DFT results

Q: What does vdW-DF-cx give for La2YAlN in P4/mmm (remark: doubtful: the cell and its end members may not have kept one structure)?
A: The alloy formation enthalpy from the Pm-3m parent compounds La3AlN and Y3AlN is 34.62 meV atom⁻¹.